compound, space group, case, theory, remark, result
Zn₄AuAgPd₆, "I4/mmm, No. 139", -, PBEsol, -, mean density of states in a window of roughly ±0.4 eV centred on EF 0.242 states/eV per atom
AlBNSb, "P3m1, No. 156", -, LDA, -, mean density of states in a window of roughly ±0.4 eV centred on EF 0.157 states/eV per atom
Co₃Fe₃Mn₂Hf₄, "R-3m, No. 166", -, r2SCAN, -, mean density of states in a window of roughly ±0.4 eV centred on EF 0.657 states/eV per atom; degree of spin polarisation around EF -7.96 %; maximum local spin moment 2.555 μB
Ag12CuAu, Cmmm, -, r2SCAN, -, mean density of states in a window of roughly ±0.4 eV centred on EF 0.253 states/eV per atom
NpSi, P21/m, +1.5% biaxial strain in the (100) plane, PBEsol+SOC, -, mean density of states in a window of roughly ±0.4 eV centred on EF 2.143 states/eV per atom; maximum local spin moment 2.779 μB; maximum on-site orbital magnetic moment (absolute value) 1.761 μB
Nb4Co3Ni3Cu2, Pm, +1.6% biaxial strain in the (001) plane, PBEsol, -, mean density of states in a window of roughly ±0.4 eV centred on EF 1.274 states/eV per atom; ΔE vs. the undeformed cell 8.100 meV/atom; avg. in-plane stress (+ = tension) 6.324 GPa
Ni₈Co₂Rh, "C2/m, No. 12", -, vdW-DF-cx, -, mean density of states in a window of roughly ±0.4 eV centred on EF 1.346 states/eV per atom; degree of spin polarisation around EF -51.78 %; maximum local spin moment 1.663 μB
GaAlCu₃NiHf₂, "P3m1, No. 156", "+2.25% equibiaxial strain in (0001), other strain components zero", vdW-DF-cx, -, mean density of states in a window of roughly ±0.4 eV centred on EF 0.445 states/eV per atom
MnAuHf, "I4mm, No. 107", -, HSE06, not the ground state, mean density of states in a window of roughly ±0.4 eV centred on EF 0.373 states/eV per atom; maximum local spin moment 4.186 μB
Ta6NbWC4N4, Fmm2, +2% uniaxial strain along [010], PBEsol, -, mean density of states in a window of roughly ±0.4 eV centred on EF 0.439 states/eV per atom; ΔE vs. the undeformed cell 6.363 meV/atom; σ_uniaxial (tensile > 0) 9.507 GPa
CrCuBaAs₂, "I-4m2, No. 119", ↑↑↓ spin order, AM05, -, mean density of states in a window of roughly ±0.4 eV centred on EF 0.762 states/eV per atom; degree of spin polarisation around EF 7.61 %; maximum local spin moment 2.316 μB; relative energy (ferromagnetic start = 0) 206.8 meV per Cr atom
Sn₄Cu₂NbZr, "Cmm2, No. 35", Cmm2 atomic arrangement, r2SCAN, -, mean density of states in a window of roughly ±0.4 eV centred on EF 0.307 states/eV per atom; energy per atom referenced to the P4mm atomic arrangement 0.768 meV/atom